pristine Ru(0001), reaction HfCp(NMe2)3 → C11H22HfN3* + H* (by C-H scission; HfCp(NMe2)3 = (cyclopentadienyl)tris(dimethylamido)hafnium) at a full inhibitor layer of trimethoxy(propyl)silane (bound by Si(nPr)(OMe)3 → SiC6H15O3* + ½ H2; 1.9 per nm²), less one molecule per cell,, 1.57 nm² cell, gas at 10 Pa by transition-state theory on r2SCAN+rVV10 (remark: not checked against measurements; assumes that the H is carried off; with estimated vibrations) -> log₁₀ of the net reaction rate per surface site (s⁻¹) at 150 °C, side reactions ignored 4.1, log₁₀ of the net reaction rate per surface site (s⁻¹) at 250 °C, side reactions ignored 4.1, log₁₀ of the net reaction rate per surface site (s⁻¹) at 350 °C, side reactions ignored 4.0
amorphous Si3N4 with 4.3 NH2 and 4.3 NH per nm², reaction NH2* + HexSH → C6H13S* + NH3 (HexSH = hexanethiol), 1.16 nm² cell, gas at 10 Pa by transition-state theory on optB88-vdW//r2SCAN+rVV10 (remark: r2SCAN+rVV10 missed its lab check on sticking probabilities; a higher saddle may lie on the way; its edge-sharing tetrahedra may be unusually reactive; one patch of a glass that a learned potential made; the slab has a lower form) -> log₁₀ of the net reaction rate per surface site (s⁻¹) at 150 °C, side reactions ignored -3.3, log₁₀ of the net reaction rate per surface site (s⁻¹) at 250 °C, side reactions ignored -3.1, log₁₀ of the net reaction rate per surface site (s⁻¹) at 350 °C, side reactions ignored -3.0, log₁₀ of the net reaction rate per surface site (s⁻¹) at 450 °C, side reactions ignored -2.8
SiOCH model surface of methylated a-SiO<sub>2</sub> (2.8 Si-CH<sub>3</sub>/nm², 1.4 OH/nm²), reaction O-H* + Si2H6 → O-SiH3* + SiH4, 1.45 nm² cell, gas at 10 Pa by transition-state theory on rev-vdW-DF2//r2SCAN+rVV10 (remark: this method missed its lab check on sticking probabilities; one patch of a glass that a learned potential made; the slab may have a lower form; with estimated vibrations) -> log₁₀ of the net reaction rate per surface site (s⁻¹) at 150 °C, side reactions ignored -15.8, log₁₀ of the net reaction rate per surface site (s⁻¹) at 250 °C, side reactions ignored -12.7, log₁₀ of the net reaction rate per surface site (s⁻¹) at 350 °C, side reactions ignored -10.5, log₁₀ of the net reaction rate per surface site (s⁻¹) at 450 °C, side reactions ignored -8.9
amorphous HfO2 with 6.7 OH per nm², reaction [C6H6N]* + Hf(MeCp)2Me(OMe) → Me* + [C6H6N]Hf(MeCp)2(OMe) (Hf(MeCp)2Me(OMe) = methoxo(methyl)bis(methylcyclopentadienyl)hafnium) at a full inhibitor layer of aniline (bound by aniline + OH* → C6H6N* + H2O; 4.2 per nm²), 1.19 nm² cell, gas at 10 Pa by transition-state theory on HSE06-D3(BJ)//r2SCAN+rVV10 (remark: not checked against measurements; a higher saddle may lie on the way; from a constrained structure, not a true saddle; one patch of a glass that a learned potential made; with estimated vibrations) -> log₁₀ of the net reaction rate per surface site (s⁻¹) at 150 °C, side reactions ignored -26.1, log₁₀ of the net reaction rate per surface site (s⁻¹) at 250 °C, side reactions ignored -21.9, log₁₀ of the net reaction rate per surface site (s⁻¹) at 350 °C, side reactions ignored -19.1
pristine W(110), reaction Ta(NtBu)(NMe2)3 → Ta(NtBu)(NMe2)2* + NMe2* (Ta(NtBu)(NMe2)3 = (tert-butylimido)tris(dimethylamido)tantalum) at a full inhibitor layer of (dimethylamino)trimethylsilane (bound by SiMe3(NMe2) → SiC5H14N* + ½ H2; 2.0 per nm²), 1.48 nm² cell, gas at 10 Pa by transition-state theory on r2SCAN+rVV10 (remark: not checked against measurements; the inhibitors move aside, over an unknown barrier; the product can fall back, so it assumes a further step that takes 1 s; with estimated vibrations) -> log₁₀ of the net reaction rate per surface site (s⁻¹) at 150 °C, side reactions ignored -37.1, log₁₀ of the net reaction rate per surface site (s⁻¹) at 250 °C, side reactions ignored -33.7, log₁₀ of the net reaction rate per surface site (s⁻¹) at 350 °C, side reactions ignored -31.3
amorphous Al<sub>2</sub>O<sub>3</sub> with 7.2 OH/nm², reaction C5H7O2* + H* → Hacac at a full inhibitor layer of acetylacetone (enol) (bound by Hacac + OH* → C5H7O2* + H2O; 3.6 per nm²), 1.11 nm² cell by transition-state theory on rev-vdW-DF2//r2SCAN+rVV10 (remark: r2SCAN+rVV10 missed its lab check on layers' densities and losses; one patch of a glass that a learned potential made; the loss may only thin the layer; the slab has a lower form) -> log₁₀ of the net reaction rate per surface site (s⁻¹) at 150 °C, side reactions ignored 0.4, log₁₀ of the net reaction rate per surface site (s⁻¹) at 250 °C, side reactions ignored 2.9, log₁₀ of the net reaction rate per surface site (s⁻¹) at 350 °C, side reactions ignored 4.6, log₁₀ of the net reaction rate per surface site (s⁻¹) at 450 °C, side reactions ignored 5.8
bare Mo(110), reaction C4H10N* → C4H8 + NH2* at a full inhibitor layer of butylamine (bound by BuNH2 → C4H10N* + ½ H2; 5.9 per nm²), 1.54 nm² cell by transition-state theory on rev-vdW-DF2//r2SCAN+rVV10 (remark: r2SCAN+rVV10 missed its lab check on layers' densities and losses; a lower path may exist; the loss may only thin the layer; with estimated vibrations) -> log₁₀ of the net reaction rate per surface site (s⁻¹) at 150 °C, side reactions ignored -3.8, log₁₀ of the net reaction rate per surface site (s⁻¹) at 250 °C, side reactions ignored -0.3, log₁₀ of the net reaction rate per surface site (s⁻¹) at 350 °C, side reactions ignored 2.0, log₁₀ of the net reaction rate per surface site (s⁻¹) at 450 °C, side reactions ignored 3.7